[r2SCAN+rVV10] MgCp2 adsorbed on Si(100)-(2×1), with one Cl on each dimer atom, coverage 0.85 per nm², intact: shortest nonbonded distance from adsorbate Mg to surface Cl = 4.02 Å
[r2SCAN+rVV10] MgCp2 adsorbed on Si0.5Ge0.5(100)-(2×1), with one Cl on each dimer atom, coverage 0.82 per nm², intact (remark: one random arrangement of the alloy; at best metastable, as a reacted form is lower in r2SCAN+rVV10): shortest nonbonded distance from adsorbate Mg to surface Cl = 3.94 Å